Computed values

When F at an interstitial site (Fᵢ) in ZnInGaO₄ (#160) (ordered approximant, 1e20 defects/cc, each with charge -1, excl. free-carrier scattering, directional avg.) is calculated with PBEsol (partly with r2SCAN force constants) + T-matrix and Boltzmann transport (remark: the same calculation in r2SCAN missed its lab check on dopants that give free carriers; the defect's scattering is probably a little low; the real, disordered material conducts heat much less well), the phonon thermal conductivity at 300 K including only the defect's force-constant perturbation and not its mass is 20.5 W/m-K.
When interstitial B at the Σ3 (111)[1-10] symmetric tilt grain boundary in CsCl-type NiAl (one solute atom per 0.57 nm²) is calculated with DFT-PBEsol (remark: not checked against measurements), the Rice-Wang ΔW_sep per solute, most favorable free-surface site on either side of the fracture (< 0 embrittling) is -1.08 eV.
When an O vacancy near the interface of Al2O3 on 4H-SiC(0001) (5.4 Å into the amorphous Al2O3 from interface 1, the Si face, (0001), of 4H-SiC against Al2O3, at a site bonded to 3 Al) is calculated with DFT-r2SCAN (remark: one site in one model; includes a wider rearrangement of the stack; a lower structure may be missing; the same calculation in HSE06 missed its lab check), the defect effective U parameter centered on charge state +1 is -0.60 eV.
We ran rev-vdW-DF2 with HSE06 band edges on Re on Zr's site in ZrO2 (P42/nmc) (with the pure elements as reservoirs) (remark: not checked against measurements) and found that its energy of defect formation with the Fermi level at the gap centre is 7.30 eV and its preferred defect charge q with the electron chemical potential at mid-gap is 1 e.
When H_i defect in amorphous In-Ga-Zn oxide, cation ratio In:Ga:Zn = 2:2:1 (realization no. 8 of the 168-atom cell) is calculated with HISS (remark: a learned potential made the glass; not checked against measurements), the conduction band minimum minus the (+1/-1) transition level from the lowest formation energy over sites in each charge state (only the hydride included for -1) is -0.44 eV and the depth of the thermodynamic transition level ε(+1/-1) below the CBM, using the most stable site for each charge is -0.33 eV.
When a P dopant on a Ti site (PTi) in tetragonal PbTiO₃ is calculated with DFT-HSE06 (remark: this method missed its lab check), the most positive thermodynamically stable charge state is 1 e and the lowest value of q among the stable charge states is -1 e.
When the gas-phase ion-pair formation e⁻ + HfCl3(acac) → HfCl2(acac)⁺ + Cl⁻ + e⁻ (acac: acetylacetonato) is calculated with PBE0-D3(BJ)//ωB97X-D3(BJ) (remark: not checked against measurements), the thermodynamic threshold energy at 0 K is 6.83 eV.
We ran PBE0-D3(BJ)//ωB97X-D3(BJ) on gas-phase TaCl₄⁺ production via e⁻ + TaCl₄(NSi₂H₆) → TaCl₄⁺ + NSi₂H₆ + 2e⁻ (remark: not checked against measurements) and found that its thermodynamic threshold energy at 0 K is 10.97 eV.
When the etch step (*Si)2(*SiH)Si(OH) + H2O(g) + NH3(g) → (*Si)(*SiH)Si(OH)2 + *SiH + NH3(g) (H2O breaking the Si-Si back bond, with NH3 as the proton's relay) on H/Si(100)-(2×1) with H-Si-Si-H dimers (1.18 nm² supercell) is calculated with HSE06-D3(BJ)//r2SCAN+rVV10 with a ωB97M-V cluster correction (remark: r2SCAN+rVV10 missed its lab check on barriers; a higher saddle may lie on the way; the saddle covers only a later part of the step), the activation barrier relative to the adsorbed reactants is 1.56 eV and the transition-state energy relative to the separated reactants is 0.61 eV.
When the reaction Ru(EtCp)2 → C14H17Ru* + H* (by C-H scission; Ru(EtCp)2 = bis(ethylcyclopentadienyl)ruthenium) at a full inhibitor layer of butanoic acid (bound by nPrCOOH → C4H7O2* + ½ H2; 6.3 per nm²), less one molecule per cell, on bare Ru(0001) (1.57 nm² cell) is calculated with r2SCAN+rVV10 (remark: an unconfirmed saddle; the inhibitors move aside, over an unknown barrier), the Bader partial charge on the reacting C atom in the transition-state structure is -0.18 e and the Bader partial charge on the reacting H atom in the transition-state structure is -0.07 e.
When the MoO₂(CH₃)I* + H* → MoO₂I* + CH₄* step on the (110) surface of Mo is calculated with harmonic transition-state theory on r2SCAN+rVV10//rev-vdW-DF2 (remark: the same calculation in rev-vdW-DF2 missed its lab check on barriers; the saddle is only one stage's, and another may be higher; DFT didn't follow the whole path), the log10 of the site-normalized forward rate constant in s⁻¹ at unit coverages, 200 °C is 5.8, the log10 of the site-normalized forward rate constant in s⁻¹ at unit coverages, 300 °C is 7.3 and the log10 of the site-normalized forward rate constant in s⁻¹ at unit coverages, 400 °C is 8.3.
We ran ωB97M-V//r2SCAN+rVV10 on Ir(acac)3 adsorbed on α-Al₂O₃(0001), hydroxylated to 15.3 bridging OH per nm² (adsorbed without dissociation, 0.73/nm²) (remark: not checked against measurements) and found that its adsorbate binding energy Eb (more negative = stronger binding) is -0.97 eV.
When an isolated [100] nanowire with a diameter of 1.52 nm, made of Ta (#229) (33 atoms/cell) is calculated with DFT-r2SCAN (remark: not checked against measurements), the excess energy with respect to bulk at 0 K is 0.807 eV/atom and the surface excess energy based on nominal area at 0 K is 2.71 J/m2.
When gaseous Sr(O2CH) (name: (formato)strontium) is calculated with binary-encounter-Bethe (BEB) theory on Hartree-Fock orbitals with an ωB97M-V threshold (remark: not checked against measurements), the maximum total electron ionization cross section σ_max is 8.85 Å² and the electron energy at which the ionization cross section peaks is 58 eV.
When MgCp2 adsorbed on fluorinated β-Ga2O3(010), with 2.9 terminal F and 8.7 bridging F per nm² (adsorbed without dissociation, 0.73/nm²) is calculated with r2SCAN+rVV10 (remark: partly dissociated, with a bond stretched by over 18%; the surface is metastable, as it has a lower form; a bond of the surface opens), the energy cost of deforming the surface to its adsorbed geometry is 4.01 eV, the ΔE_def of the adsorbate is 4.79 eV, the interaction energy of the strained adsorbate and surface in the distortion/interaction analysis is -12.25 eV and the non-local van der Waals contribution to the adsorption energy is -0.78 eV.
We ran DFT-PBEsol on amorphous HfO₂ sandwiched between TiN(001) electrodes, with extra oxygen at an areal density of 5.2 atoms/nm² (interface #2) (remark: one small model of the interface; the same calculation in HSE06 failed its lab check on electron barriers) and found that its hole barrier Φh (EF to oxide VBM) is 1.59 eV.
When the surface reaction CH₃CH₂OH_ads → CH₃CH₂O_ads + H_ads on single-crystal Ir(111) is calculated with harmonic transition-state theory on r2SCAN+rVV10//rev-vdW-DF2 (remark: the same calculation in rev-vdW-DF2 missed its lab check on barriers), the decadic logarithm of the forward rate coefficient in s⁻¹ at 200 °C is 6.2, the decadic logarithm of the forward rate coefficient in s⁻¹ at 300 °C is 7.3, the decadic logarithm of the forward rate coefficient in s⁻¹ at 400 °C is 8.1, the log10 of the backward rate constant in site⁻¹ s⁻¹ at 300 °C and unit coverages is 6.9 and the common logarithm of the reaction probability per molecule striking the surface from the gas at 300 °C is -1.0.
When a vacant Al site (VAl) in RuAl (#221) is calculated with RPBE + defect scattering theory (remark: not checked against measurements; it's magnetic in only some functionals), the dilute-limit defect resistivity per at.% is 7.65 μΩ cm per at.%.
We ran LAK on r2SCAN+rVV10 geometries on 2H-MoTe2 (P63/mmc) with Nb on 12.5% of the Mo sites (1.6×10²¹ cm⁻³) (bulk layered crystal, periodic array of neutral dopants, at the undoped r2SCAN+rVV10 lattice, no spin-orbit coupling) (remark: not checked against measurements) and found that its free-hole count per dopant is 1.
When a free pair of neutral beryllium and zirconium atoms (lowest electronic state found, relative to the separated-atom limit) is calculated with scalar-relativistic ωB97M-V (remark: not checked against measurements), the pair interaction energy at an interatomic distance of 1.4 Å is 6.018 eV, the pair interaction energy at an interatomic distance of 1.5 Å is 4.229 eV, the pair interaction energy at an interatomic distance of 1.6 Å is 2.983 eV, the pair interaction energy at an interatomic distance of 1.8 Å is 1.399 eV, the pair interaction energy at an interatomic distance of 2 Å is 0.329 eV and the pair interaction energy at an interatomic distance of 2.2 Å is -0.155 eV.
When an O atom (neighbours Ga at 1.84 Å (which has 3 O), Zn at 1.90 Å (4 O), In at 2.14 Å (5 O); 2.23 Å from the defect) at an O vacancy holding two H (charge 0; as two H on metals; the missing O was bonded to 2 In and 2 Ga; nearest metals Ga at 1.7 Å, Ga at 2.2 Å, In at 2.4 Å, In at 2.4 Å and Zn at 3.6 Å) in amorphous mixed oxide of indium, gallium and zinc in the atomic proportions 4:2:3 is calculated with r2SCAN ΔSCF (remark: not checked against measurements; a learned potential made the glass), the O 1s core-level shift (CLS) from the mean O binding energy in the pristine film is 0.05 eV.
When TaN (P-6m2) (WC-type structure, in compression along [10-10], other stresses relaxed) is calculated with DFT-r2SCAN, the shortest interatomic distance d(Ta–N) at the highest stress for pairs that were neighbours before straining is 2.11 Å and the max. Ta-N interatomic distance at max. stress (zero-strain neighbor list) is 2.25 Å.
We ran optB88-vdW//PBE0-D3(BJ) on the gas-phase reaction SiH3I → SiH2 + HI (remark: the same calculation in ωB97M-V missed its lab check on main-group barriers; the saddle lies below the separated products) and found that its transition-state enthalpy relative to reactants at 298 K, one step is 264.6 kJ mol⁻¹.
When Au atom adsorbed on the surface of a freestanding 1T-HfS₂ monolayer is calculated with DFT-HSE06 (remark: a carrier spreads over the cell; such sites, shapes and spins missed their lab check), the total magnetic moment (spin only) in charge state 0 is 1 μ_B, the distance from Au to the nearest S atom, charge state q = 0 is 2.27 Å, the height of the Au atom above the outermost atomic plane (q = 0) is 0.77 Å and the q_Bader(Au), charge state 0 is 0.08 e.
When trilayer MoSe₂/MoSe₂/WSe₂ (AbA/CaC/AbA, bottom layer first) (stacking notation starts at the bottom, capitals mark anions, common in-plane lattice imposed on the layers) is calculated with optB86b-vdW (remark: not checked against measurements), the valence band edge referenced to the upper vacuum level is -5.202 eV and the conduction band minimum relative to the top vacuum level is -4.141 eV.
We ran B3LYP-D4/C-PCM on the first transition state in the aqueous cleavage of the Si-N bond of Si(OH)3-NHSiH3 (a cluster model of silicon nitride) by water (helped by H2PO4⁻) (3 further explicit waters, etchant at 1 mol/L, associative path; at this point: Si-O forms) and found that its Si-N bond distance (bond to the leaving group) is 1.901 Å, its unsigned wavenumber of the imaginary mode is 157 1/cm, its Si···O distance for the bond being formed is 2.272 Å and its angle between the forming bond and the leaving-group bond is 175 °.
We ran r2SCAN with HSE06 band edges + a polaron self-interaction correction on Mg on Sc's site in cubic Sc2O3 (Ia-3) (on the 24d site with 6 O neighbours at a mean 2.12 Å) (remark: a charge may not be stable; this method missed its lab check on levels) and found that its zero-phonon line energy E_ZPL for capture of an electron by the defect with charge 0 is 4.63 eV, its Franck–Condon shift for electron capture at charge 0 is 1.13 eV, its mean phonon energy Eph for capture of an electron by the 0 charge state is 59 meV, its Huang–Rhys factor (lower bound) for electron capture in the 0 charge state is 19.2, its classical ΔEb for nonradiative electron capture at charge 0 is 2.70 eV and its spectral width of the emission at T = 300 K (e⁻ capture, initial q = 0) is 0.67 eV.
When atomic N adsorbed on α-cristobalite SiO2(101) with 4.9 single silanols per nm² (coverage 0.61 per nm²) is calculated with r2SCAN+rVV10 (remark: this method missed its lab check; at best metastable, as a reacted form is lower in r2SCAN+rVV10; a bond of the surface opens), the adsorbate binding energy Eb (more negative = stronger binding) is -0.27 eV and the adsorption energy per half N₂ molecule consumed, free N₂ as reference is 4.52 eV.
When BaZn₅ (#63) (r2SCAN-relaxed structure, c < b < a) is calculated with r2SCAN+SOC + Boltzmann transport with a constant mean free path (remark: not checked against measurements), the transverse orbital magnetoresistance ratio averaged over three axes for field times mean free path of 100 T nm is 3.9 %, the transverse orbital magnetoresistance ratio averaged over three axes for field times mean free path of 1000 T nm is 76 %, the longitudinal Lorentz-force magnetoresistance Δρ/ρ0 (three-axis mean, B × mean free path = 100 T nm) is 1.3 % and the longitudinal Lorentz-force magnetoresistance Δρ/ρ0 (three-axis mean, B × mean free path = 1000 T nm) is 20 %.
We ran RPBE//rev-vdW-DF2 on the surface reaction AlCl₃F* → AlCl₃* + F* on the Al-terminated γ-TiAl(110) surface and found that its activation barrier relative to the adsorbed reactant is 0.23 eV.
We ran detailed balance with unit sticking on rev-vdW-DF2 on adsorbed AlCl on Al/Co-terminated CoAl(110) (remark: this method missed its lab check on binding energies) and found that its desorption rate constant at 200 °C, log10(k/s⁻¹) is -15.3, its desorption rate constant at 300 °C, log10(k/s⁻¹) is -9.9 and its desorption rate constant at 400 °C, log10(k/s⁻¹) is -6.1.
When the aqueous acid–base equilibrium [VO(OH)₃] ⇌ H⁺ + [VO₂(OH)₂]⁻ is calculated with ωB97M-V/C-PCM//B3LYP-D4 with no outer waters and a literature proton hydration energy (remark: the same calculation in ωB97M-V/SMD missed its lab check), the acid dissociation constant (pKa) at 25 °C is 2.9.